First-principles data

At the r2SCAN+U+V (U and V by linear response) level, NiMnS2 (space group #186) (element: Ni) shows a highest r2SCAN+U+V on-site magnetic moment of 4.45 μ_B.
At the r2SCAN+U+V (U and V by linear response) level, FeSnS3 (space group #9) (element: Fe) shows a highest r2SCAN+U+V on-site magnetic moment of 3.56 μ_B.
At the r2SCAN+U+V (U and V by linear response) level, CoMnPN3 (space group #9) (element: Co) shows a highest r2SCAN+U+V on-site magnetic moment of 4.02 μ_B.
At the r2SCAN+U+V (U and V by linear response) level, Mn2FeCl6 (space group Pnnm) (element: Mn) shows a highest r2SCAN+U+V on-site magnetic moment of 4.55 μ_B.
At the r2SCAN+U+V (U and V by linear response) level, Mn2CrI6 (space group #58) (element: Cr) shows a highest r2SCAN+U+V on-site magnetic moment of 4.66 μ_B.
At the r2SCAN+U+V (U and V by linear response) level, VCl2 (space group #34) (element: V) shows a highest r2SCAN+U+V on-site magnetic moment of 2.56 μ_B.
According to r2SCAN+U+V (U and V by linear response), CsMn2F6 (space group #74) (element: Mn) has a highest r2SCAN+U+V on-site magnetic moment of 4.19 μ_B.
At the r2SCAN+U+V (U and V by linear response) level, CrThS3 (space group #62) (element: Cr) shows a highest r2SCAN+U+V on-site magnetic moment of 3.49 μ_B.
At the r2SCAN+U+V (U and V by linear response) level, Li2Mg2V3F12 (space group #162) (element: V) shows a highest r2SCAN+U+V on-site magnetic moment of 2.32 μ_B.
According to r2SCAN+U+V (U and V by linear response), CoF3 (space group #15) (element: Co) has a highest r2SCAN+U+V on-site magnetic moment of 3.15 μ_B.
At the r2SCAN+U+V (U and V by linear response) level, Li2MnFeO4 (space group #10) shows a highest r2SCAN+U+V on-site magnetic moment of 4.00 μ_B.
According to r2SCAN+U+V (U and V by linear response), AgFeCl3 (space group Cc) (element: Fe) has a highest r2SCAN+U+V on-site magnetic moment of 3.63 μ_B.